Calculated properties

| Compound | Space group | System | Functional | Remark | Result |
|---|---|---|---|---|---|
| one Pd atom on free-standing pristine graphene, at 4% biaxial tension | - | - | RPBE on r2SCAN+rVV10 geometries | the same calculation in r2SCAN+rVV10 missed its lab check | binding energy (at its deepest site, against the free atom, positive if bound) 0.89 eV; energy relative to the free atom (at the transition state for passing through) 8.54 eV |
| intermediate in the aqueous cleavage of the Si-Si bond of SiF-Si at a corner of a ten-atom cage cut from silicon and capped with H, as on a (111) face (a cluster model of silicon) by water | - | 3 further explicit waters, in pure water, associative path; at this point: adduct | ωB97M-V/SMD//B3LYP-D4 | - | Si-Si Wiberg bond order (bond to the leaving group) 0.93; intrinsic atomic orbital charge on the central Si 0.77 e; intrinsic atomic orbital charge on the leaving Si 0.18 e; Si-O Wiberg bond order (new bond) 0.55 |
| the Σ19 (116)[1-10] symmetric tilt grain boundary in bcc Fe | - | - | GGA-PBEsol | the same calculation in r2SCAN missed its lab check | grain boundary energy 1.767 J/m² |
| molybdenum at the Σ5 [001](310) symmetrical tilt grain boundary in fcc iridium | - | substituted for Ir, areal solute concentration 4.28 atoms/nm² | r2SCAN + Landauer transport | this method missed its lab check on pure metals' clean boundaries; may not be converged | specific resistance added to the clean boundary's 0.172 fΩ m²; specific resistance 0.961 fΩ m²; mean electron reflection probability 66.3 %; Landauer conductance per area 0.6896 ×10¹⁵ S/m² |
| Sb substituting for Si at the metastable form of the coincidence interface of Si-terminated NiSi2(111) with O-terminated α-quartz SiO2(0001) | - | on the most open Si position, 1 solute per 0.88 nm², 7:4 surface-cell ratio, 19.1° in-plane rotation, SiO₂ under 2.4% and 2.4% strain | r²SCAN | not checked against measurements; an idealized interface, with no sites tried inside the SiO2; the partner has distorted; the clean interface may be only metastable | segregation energy from a substitutional site in bulk NiSi2 (negative if bound) -2.55 eV |
| amorphous-phase Al₂O₃ | - | one H2O molecule, at the transition state in the bottleneck of one simulation cell, centered 1.7 Å from the nearest atom of the unperturbed glass, shortest contact H···O 1.87 Å | r2SCAN+rVV10 | a learned potential made the glass; for the intact gas, which may also react with the glass; the gas reacts beyond the saddle; a lower path may be missing | harmonic wavenumber of the guest with the glass held still (highest mode) 3640 cm-1; harmonic wavenumber of the guest with the glass held still (2nd highest mode) 3200 cm-1; harmonic wavenumber of the guest with the glass held still (3rd highest mode) 1380 cm-1; harmonic wavenumber of the guest with the glass held still (4th highest mode) 1370 cm-1; harmonic wavenumber of the guest with the glass held still (5th highest mode) 990 cm-1; harmonic wavenumber of the guest with the glass held still (6th highest mode) 500 cm-1 |
| elementary step CH₂CH* + * → C₂H₂* + H* on CoSi₂(111) with Si termination | - | - | harmonic transition-state theory on optB88-vdW//rev-vdW-DF2 | the same calculation in rev-vdW-DF2 missed its lab check on barriers | log10 of the forward rate constant in s⁻¹ (200 °C) 2.9; log10 of the forward rate constant in s⁻¹ (300 °C) 4.7; log10 of the forward rate constant in s⁻¹ (400 °C) 6.0; log10 of the backward rate constant in s⁻¹ (300 °C, per site at unit coverages) 3.3 |
| alpha-quartz germanium(IV) oxide | - | point defect Al_Ge | DD-RSH-CAM | not converged with the cell's size; the host's gap may be too wide; this method missed its lab check | transition level above valence band (+3/0) 3.09 eV; transition level below conduction band (+3/0) 5.58 eV |
| InAs (indium monoarsenide) | F4̄3m | laterally shifted antiphase boundary on (110), laterally translated relative to the ideal structure, repeat distance of 30 Å | HSE06 on r2SCAN geometries | not checked against measurements; a shift away from the gap comes only from the repetition | theoretical band gap narrowing 0.065 eV; valence band edge relative to the perfect crystal's 0.135 eV; conduction band edge relative to the perfect crystal's 0.070 eV |
| SiH2I2 adsorbed on Si-terminated TiSi(210) (axes b < c < a) | - | - | RPBE//rev-vdW-DF2 | the same calculation in rev-vdW-DF2 missed its lab check; some starts fell apart, so it may be short-lived | adsorption energy (negative if bound) -0.77 eV; formation energy (against HI(g), SiH4(g) and H2(g)) -1.99 eV |
| the gas-phase ion-pair formation e⁻ + EtCHO → CH3CH2CO⁺ + H⁻ + e⁻ | - | parent molecule: propanal | r2SCAN-D4//ωB97X-D3(BJ) | not checked against measurements | thermochemical threshold energy at 0 K 9.80 eV |
| ε-ZrH2 | I4/mmm | r2SCAN structure | r²SCAN | - | ballistic conductance per area (across the (001) plane) 0.398 ×10¹⁵ S/m²; ballistic conductance per area (across the (100) plane) 0.386 ×10¹⁵ S/m²; ballistic conductance per area (across the (110) plane) 0.369 ×10¹⁵ S/m²; ballistic conductance per area (across the (101) plane) 0.391 ×10¹⁵ S/m²; ballistic conductance per area (across the (111) plane) 0.384 ×10¹⁵ S/m² |
| pristine Cu₂O(111) | - | ordered monolayer of the sulfonic acid C12H26O3S (R-SO3H → RSO3* + H*, R = dodecyl, H* on a surface anion), areal density 3.23 nm⁻², 1-molecule supercell | optB88-vdW on rev-vdW-DF2 geometries | not checked against measurements; a non-stoichiometric surface may be more stable; includes a rearrangement of the surface | reaction energy per molecule (from the uncoated surface and the gas, negative if favourable) -3.48 eV |
| hydroxylated m-HfO₂(1̄11) slab with 2.3 singly coordinated and 2.3 bridge-bonded OH groups per nm² of surface | - | F atom (bonded to 2 Hf of the surface) of reacted ClF3 (split into ClF2 (on Hf) and F (on Hf)), surface coverage 0.76 nm⁻² | r2SCAN ΔSCF on r2SCAN+rVV10 geometries | its lab check passed, but had no case like this; other products may be lower | core-level F 1s binding energy (from the vacuum level of the adsorbate-free surface, calibrated to one measured line) 689.88 eV |
| an isolated pair of neutral Ti and Ge atoms | - | lowest electronic state found, head-on collision, by centre-of-mass energy | scalar-relativistic ωB97M-V | not checked against measurements | distance of closest approach (at 1 eV) 1.863 Å; distance of closest approach (at 3 eV) 1.724 Å; distance of closest approach (at 10 eV) 1.517 Å; distance of closest approach (at 30 eV) 1.276 Å; distance of closest approach (at 100 eV) 1.005 Å; distance of closest approach (at 300 eV) 0.758 Å |
| reaction of [Cu(C₃H₄N₂)(H₂O)₄]²⁺ with C₃H₄N₂ in water to give [Cu(C₃H₄N₂)₂(H₂O)₄]²⁺ | - | ligand, in any protonation state: imidazole | r2SCAN-D4/SMD//B3LYP-D4 with no outer waters | the same calculation in ωB97M-V/SMD missed its lab check; the method's mean absolute error on like measurements is 8.8 log units | log10 of the binding constant at 25 °C 6.0 |
| the reactant complex of the gas-phase ligand exchange Ir(CH2CHCH2)(CO)3 + AlCl3 → IrCl(CO)3 + Al(CH2CHCH2)Cl2 | - | singlet | ωB97X-D3(BJ) | - | Ir-C distance (bond that the reaction breaks) 2.17 Å; Ir-C Mayer bond order (bond that the reaction breaks) 1.78; Al-Cl distance (bond that the reaction breaks) 2.13 Å; Al-Cl Mayer bond order (bond that the reaction breaks) 1.11; Ir-Cl distance (bond that the reaction forms) 3.81 Å; Ir-Cl Mayer bond order (bond that the reaction forms) 0.00 |
| gaseous GaCl3(CO) | - | name: carbonyltrichlorogallium | CCSD(T)//ωB97X-D3(BJ) | not checked against measurements | vertical ionization energy 11.64 eV; adiabatic ionization energy 10.90 eV; vertical electron affinity 0.01 eV; adiabatic electron affinity 1.76 eV; anion vertical detachment energy 2.92 eV |
| bare Mo(110) | - | C atom (bonded to O and Mo; one of 3 alike) of intact adsorbed Mo(CO)6, coverage 0.89 per nm² | r2SCAN ΔSCF on r2SCAN+rVV10 geometries | its lab check passed, but had no case like this; partly dissociated, with a bond stretched by over 18% | core-level C 1s binding energy (from the Fermi level, calibrated to one measured line) 286.03 eV |
| amorphous indium-gallium oxide (2:1 In:Ga) | - | O atom (bonded to 2 In and 1 Ga; 3.81 Å from the defect) at interstitial H (charge -1; as a hydroxyl; nearest metals Ga at 2.4 Å, In at 2.6 Å, In at 2.6 Å, Ga at 2.8 Å and In at 2.9 Å) | LAK on r2SCAN geometries | such values missed their lab check; a learned potential made the glass; metals trap two of the electrons, and in HSE06 such forms are almost never as stable as charge +1 | quadrupole coupling C_Q of ¹⁷O 4.06 MHz |
| AlN(10-10), with one OH on each top Al and one H on each top N, after replacing 2.2 OH per nm² by F | - | reaction OH(surface) + 1/2 F2(g) → F(surface) + 1/2 O2(g) + 1/2 H2(g), 0.93 nm² cell | RPBE//r2SCAN+rVV10 | not checked against measurements; the starting surface has a lower form | mean reaction energy (from zero up to this coverage) -0.86 eV |
| MeOH adsorbed on bare wurtzite ZnO(10-10) | - | coverage 0.75 per nm², intact | ωB97M-V//r2SCAN+rVV10 | - | adsorption energy (negative if bound) -1.39 eV |
| clean RuAl(110) surface | - | surface Al atom (bonded to 6 Ru and 4 Al, and to Cl of the adsorbate; level with the adsorbate-free surface's top heavy atom) beside reacted AlMeCl2 (split into CH3AlCl (on Ru) and Cl (on Al and Ru)), surface coverage 1.00 nm⁻² | PBEsol ΔSCF on r2SCAN+rVV10 geometries | its lab check passed, but had no case like this; other products may be lower | core-level Al 2p3/2 binding-energy shift (relative to the substrate's own line) 0.79 eV |
| CoCl₂(101̄4) | - | reaction Co(CH3CN)* + 2 Cl* → Co vacancy + CoCl2(CH3CN)(g) at a top Co atom (originally bonded to 5 Cl), 1.49 nm² surface cell | HSE06-D3(BJ)//r2SCAN+rVV10 | not checked against measurements | desorption energy of the etch product 2.86 eV |